First-principles data

baddeleyite-type hafnium(IV) oxide, Y substituting for Hf adjacent to F substituting for O, charge -1, spin 1/2, on the O site with 3 Hf at a mean 2.08 Å, about C1 symmetry, nucleus: O with 4 Hf at 2.12 to 2.29 Å, 2.12 Å from the atom with the most spin
functional: DD-PBE0 on HSE06 geometries
isotropic ¹⁷O hyperfine coupling a: -4.22 MHz
axial ¹⁷O hyperfine coupling b (A∥ = a + 2b): -7.14 MHz
quadrupole coupling eQVzz/h of ¹⁷O: 0.37 MHz
net spin on the atom (in its Voronoi cell): 0.090 electrons